[r2SCAN+D3(BJ)-ATM] Ca2LaBiO6 (R-3), (11-20) surface, 9.0 Å film: electron affinity = 3.74 eV
[HISS] InAlS₃, 2D sheet: electron affinity = 4.27 eV
[HSE12s] CdHfF₆, thin film exposing the (001) face, thickness ~8 Å, Br replacing the outermost F atoms: electron affinity = 4.01 eV
[PBEsol] ScBiTe₃, neutral Sc-on-Bi antisite defect (ScBi) in a sheet, supercell size: 35 atoms (remark: doubtful): electron affinity = 4.59 eV
[optB88-vdW] rhombohedral AuGaS₂ (R3̄m, #166), (112̄0) face, d_slab = 3.6 Å: electron affinity = 4.20 eV
[r2SCAN] monoclinic Cd₆S₅Te (C2, #5), (1 0 0) face, d_slab = 6.3 Å: electron affinity = 3.90 eV
[r2SCAN+SOC] monoclinic PbSnS₂ (C2/m, #12), (0 1 0) face, d_slab = 16.4 Å (remark: doubtful: the cells may differ in a second way, such as a distortion that only some of them made, so their differences needn't come from the stated change): electron affinity = 3.81 eV
[rev-vdW-DF2] monoclinic MoReS₄ (Pm, #6), 2D sheet, number of layers: 1: electron affinity = 4.31 eV
[HSE06+D3] rhombohedral SrMgBiI (R3̄m, #166), 2D sheet, 2-layer stack: electron affinity = 3.42 eV
[rev-vdW-DF2] monoclinic BaAgAsTe₃ (P2₁/m, #11), (1 1 0) face, d_slab = 7.8 Å: electron affinity = 3.48 eV
[PBEsol] rhombohedral SrHfSb₂ (R3̄m, #166), (112̄0) face, d_slab = 4.2 Å: electron affinity = 3.45 eV
[r2SCAN+D4] BiF3 (Pnma), (100) surface, 6.5 Å film: electron affinity = 2.63 eV
[r2SCAN] Mg₂TaN₃, thin film exposing the (100) face, ~10 Å thick ({11-20} of the parent hexagonal lattice), outermost Mg replaced by Zn: electron affinity = 3.15 eV
[HSE12] InSiS₃, neutral Si-on-In antisite defect (SiIn) in a sheet, supercell size: 30 atoms (remark: doubtful): electron affinity = 4.43 eV
[HSEsol] monoclinic PbHfO₃ (P2₁/m, #11), (0 1 0) face, d_slab = 5.1 Å: electron affinity = 1.99 eV
[OFR2] tetragonal InP (P4₂/mnm, #136), (1 0 0) face, d_slab = 10.8 Å: electron affinity = 3.99 eV [expt.: InP (F-43m): electron affinity 4.3 eV ((100) face, cleaned and annealed surface, UV photoemission)]
[PBEsol] PbSnO3 (R-3), (11-20) surface, 10.9 Å film: electron affinity = 3.65 eV
[PBEsol] CsIF6 (R-3), (11-20) surface, 4.1 Å film: electron affinity = 3.44 eV
[PBEsol] tetragonal BeAg₂SnTe₄ (I4̄2m, #121), (1 0 0) face, d_slab = 15.1 Å: electron affinity = 4.57 eV
[PBEsol] rhombohedral ordered Hg₀.₇₅Zn₀.₂₅Se₀.₅Te₀.₅ (R3m, #160), (112̄0) face, d_slab = 6.6 Å: electron affinity = 4.25 eV
[r2SCAN] orthorhombic Cu₂GeS₃ (Imm2, #44), (1 0 0) face, d_slab = 3.7 Å: electron affinity = 3.99 eV
[WC] MgGeSb2 (P3m1), (11-20) surface, 4.4 Å film: electron affinity = 4.28 eV
[PBEsol+D3(BJ)] GaAl4N5 (I-4), (100) surface, 13.9 Å film: electron affinity = 4.90 eV
[HSE12] trigonal Hf₃S₅Te (P31m, #157), 2D sheet, number of layers: 1: electron affinity = 4.71 eV